Computed values

Within AFQMC on cohesion (with the RPA's size correction), spinel zinc aluminum sulfide is found to have an AFQMC atomization energy per atom of 4.216 eV/atom and a proportion of the cohesion energy arising from correlation effects of 37 %.
Within r2SCAN+rVV10, orthorhombic lithium sulfocyanate [Pnma] is found to have an E_form of -0.46 eV/atom.
LiFeOF2 [C2/c] was studied in r2SCAN+U, where its compression modulus equals 83 GPa.
a tetragonal InKSe2(1 0 2) slab [I-42d] was studied in r2SCAN+rVV10, where its surface energy equals 0.46 J m-2.
rhombohedral potassium hexahydroxyplumbate [R-3] was studied in r2SCAN+rVV10, where its degree of cancellation of the positive thermal expansivity contribution by negative-γ phonon modes at T = 300 K (r2SCAN meta-GGA) equals 0.00 %.
Within the RPA on formation and cohesion (on r2SCAN's orbitals), orthorhombic NSiTi3 [Cmcm] is found to have a RPA atomization energy per atom of 5.78 eV/atom.
monoclinic ordered Hg0.5Zn0.5Te0.25Se0.75 [C2] was studied in r2SCAN+rVV10, where its mean atomic volume equals 26.8 Å^3/atom.
MgGeAs2 [I-42d] was studied in r2SCAN+rVV10, where its shear modulus G equals 29 GPa and its modulus of elasticity equals 75 GPa.
tetragonal ordered Mg0.5Zn0.5SiAs2 [I-4] was studied in r²SCAN, where its E_form equals -0.34 eV/atom.
Within r²SCAN, cubic silver(I) hexafluoroarsenate [Fm-3m] is found to have a net magnetization of 0.00 μB per atom.
C6O2F4 [P21/c] was studied in HSE, where its calculated bandgap energy equals 2.74 eV.
CrTiO4 [P21/c] (start: HSE06) was studied in spin-polarised G0W0@HSE06 (with r2SCAN+U's spin-orbit coupling added), where its HSE06+G0W0 band gap with spin-orbit coupling equals 1.25 eV, its CBM spin splitting (G0W0+SOC, HSE06 starting point) equals 1.70 eV and its HSE06+G0W0+SOC energy of the lowest empty d level relative to the conduction band minimum equals 0.00 eV.